When ordered Cd0.2Hg0.2Zn0.6Te (No. 160) is calculated with MACE-MPA-0 (machine-learned potential), the min. optical phonon freq. at Γ (imag. as negative) is 20.02 cm-1.

We ran DFT-r2SCAN on HgLiRbSe2 (No. 119) and found that its min. optical phonon freq. at Γ (imag. as negative) is 47.32 cm-1.

When InBa2SbP (No. 11) is calculated with PET-OMat-S (machine-learned potential), the min. optical phonon freq. at Γ (imag. as negative) is 25.21 cm-1.

When C11H12FIN4O3 (No. 1) (under 1 GPa) is calculated with rVV10, the min. optical phonon freq. at Γ (imag. as negative) is 47.81 cm-1.

When C18H10S2 (P21/c) is calculated with HSE06+D3(BJ), the min. optical phonon freq. at Γ (imag. as negative) is 49.24 cm-1.

When ordered AgPdSb0.5As0.5 (No. 99) is calculated with SevenNet-l3i5 (machine-learned potential), the min. optical phonon freq. at Γ (imag. as negative) is 46.15 cm-1.

When Ti2YAs3 (No. 139) is calculated with SevenNet-l3i5 (machine-learned potential), the min. optical phonon freq. at Γ (imag. as negative) is 33.98 cm-1.

We ran GFN1-xTB (tight binding) on AuAg9 (No. 47) and found that its min. optical phonon freq. at Γ (imag. as negative) is 26.36 cm-1.

When AlNi2Ti3 (No. 123) is calculated with PET-OMat-S (machine-learned potential), the min. optical phonon freq. at Γ (imag. as negative) is 95.28 cm-1.

We ran DFT-HSE06 on Al2WZr2 (No. 127) and found that its min. optical phonon freq. at Γ (imag. as negative) is 84.78 cm-1.

When Cd4Mg3Se7 (No. 160) is calculated with PET-MAD-S 1.6 (machine-learned potential), the min. optical phonon freq. at Γ (imag. as negative) is 20.94 cm-1.

We ran PET-MAD-S 1.6 (machine-learned potential) on cubic titanium trialuminide (-3% uniaxial strain parallel to [110]) and found that its min. optical phonon freq. at Γ (imag. as negative) is 269.6 cm-1.

When Y4SeS2 (No. 166) is calculated with DFT-PBEsol, the min. optical phonon freq. at Γ (imag. as negative) is 65.82 cm-1.

When Al2Co2IrFeTi2 (No. 115) is calculated with DFT-PBEsol, the min. optical phonon freq. at Γ (imag. as negative) is 158.5 cm-1.

We ran DFT-PBEsol on Al4NiAg2 (No. 166) and found that its min. optical phonon freq. at Γ (imag. as negative) is 51.83 cm-1.

When KHfS2 (R-3m) is calculated with DFT (LDA), the min. optical phonon freq. at Γ (imag. as negative) is 120.6 cm-1.